Simulation summary

rev-vdW-DF2 gives monoclinic copper aluminum ditelluride (Pm, #6) an effective mass of electrons of 0.42 mₑ.

PBEsol gives tetragonal Pb₃ZrTi₂O₉ (P4/mmm, #123) (P = 3 GPa) an effective mass of electrons of 0.70 mₑ.

mBJ predicts that orthorhombic Sc₃InGaN₅ (Imm2, #44) has an effective mass of electrons of 0.47 mₑ.

r²SCAN gives trigonal Ba₂SrZr₂PbO₉ (P3̄m1, #164) an effective mass of electrons of 0.65 mₑ.

LDA gives demicheleite-(Br) (bismuth sulfobromide) (+1.2% (010) biaxial strain) an effective mass of electrons of 0.36 mₑ.

PBEsol gives orthorhombic PbHg₂S₂Se (Cmc2₁, #36) an effective mass of electrons of 0.89 mₑ.

GFN1-xTB (tight binding) gives trigonal germanium carbide (P3m1, #156) an effective mass of electrons of 0.35 mₑ.

TASK predicts that trigonal Sn₃Zn₃Se₅Te (P3m1, #156) has an effective mass of electrons of 0.85 mₑ.

MS-PBEl gives cubic Ca₂ScAsO₆ (Fm3̄m, #225) an effective mass of electrons of 0.55 mₑ.

HSE12s predicts that hexagonal LaHI₂ (P6₃/mmc, #194) has an effective mass of electrons of 0.84 mₑ.

LDA gives pyrite platinum pernitride (-1.6% (001) biaxial strain) an effective mass of electrons of 0.55 mₑ.

r²SCAN predicts that keatite (SiO2) (P43212) (+3.6% shear strain between [001] and [110]) has an effective mass of electrons of 0.53 mₑ. In experiments on SiO2 (amorphous), the electron mass is 0.5 m_e (film, tunnelling effective mass, thermally grown thin oxide, Fowler-Nordheim tunnelling).

r²SCAN+D4 predicts that monoclinic AgBSe₂ (C2/c, #15) has an effective mass of electrons of 0.43 mₑ.

LDA gives monoclinic Ba₂BiSbO₆ (C2/m, #12) (remark: doubtful) an effective mass of electrons of 0.35 mₑ.

PBEsol gives orthorhombic YInHf₂O₇ (Imma, #74) an effective mass of electrons of 0.31 mₑ.

r²SCAN gives C8H4Cr2O8P2 (Cmce) an effective mass of electrons of 8.39 mₑ.

r²SCAN predicts that InO (P41212) has an effective mass of electrons of 0.62 mₑ.

OFR2 predicts that tetragonal antimony oxybromide (P4/nmm, #129) (+4.5% (001) biaxial strain, out-of-plane dimension fixed) has an effective mass of electrons of 0.34 mₑ.

AK13 predicts that monoclinic In₃Sc₂N₅ (C2/m, #12) (uniaxial strain ε = +3% along [001]) has an effective mass of electrons of 0.22 mₑ.

PBEsol predicts that monoclinic SrCa₂Te₃ (C2/m, #12) (ordered C2/m structure) (remark: doubtful) has an effective mass of electrons of 0.34 mₑ.

PBEsol gives alpha-UCdO₄ (remark: doubtful) an effective mass of electrons of 3.70 mₑ.

AM05 predicts that CsKLaBiTe4 (P2/m) (remark: doubtful) has an effective mass of electrons of 0.24 mₑ.

PBEsol gives CsAsH (C2/m) (remark: doubtful) an effective mass of electrons of 0.41 mₑ.

HSE06 predicts that tetragonal Cd₂MoWO₈ (I4̄, #82) has an effective mass of electrons of 0.85 mₑ.